[HSE06 hybrid DFT] monoclinic KLa2NbO6 [C2/m]: calculated smallest direct gap = 5.295 eV
[r2SCAN50] orthorhombic BaNiO2 [Cmcm], +2.4% biaxial strain in the (100) plane, other dimensions held: calculated smallest direct gap = 6.741 eV
[r2SCAN meta-GGA] rhombohedral ZnHfO3 [R-3]: calculated smallest direct gap = 4.909 eV
[r2SCAN+D4] Cs2KAg3O6 [C2/m], on the lattice of KRb2Ag3O6: calculated smallest direct gap = 1.191 eV
[HSE06+D3(BJ)] monoclinic HgN6 [P21/c], -0.75% biaxial strain in the (100) plane: calculated smallest direct gap = 3.769 eV
[HSE06 hybrid DFT] monoclinic Sc2GeSe4 [C2/m]: calculated smallest direct gap = 1.653 eV
[evGW0@r2SCAN] In3Ga4P6As [R3m]: calculated smallest direct gap = 1.672 eV
[HSE06 hybrid DFT] tetragonal Ca4Zr3O10 [I4/mmm], at 2 GPa: calculated smallest direct gap = 5.177 eV